First-principles data

compound  symmetry  system  method  nearest-neighbour Li–O distance, charge state -1 [Å]  Li dopant offset from the lattice site at q = -1 [Å]
YAG (Y3Al5O12)  Ia-3d  Li on Y's site  r2SCAN  2.05  0.51